Computed values

Mo₂Se₂STe, freestanding sheet by PBEsol => enthalpy of mixing from the two-dimensional end members Mo₂S₃Te and Mo₂Se₃Te of the same structure type 1.269 meV atom⁻¹